{"formula": "pristine W(110)", "case": "surface W atom (bonded to 10 W, and to F of the adsorbate; 0.1 Å above the adsorbate-free surface's top heavy atom; one of 4 alike) beside reacted F2 (split into 2 × F (on W)), coverage 0.88 per nm²", "xc": "PBEsol ΔSCF on r2SCAN+rVV10 geometries", "remark": "its lab check passed, but had no case like this; other products may be lower", "W 4f7/2 core-electron binding energy (CEBE) from EF on a scale anchored to one measured line [eV]": 31.44, "W 4f7/2 relative binding energy (substrate line set to zero) [eV]": 0.05}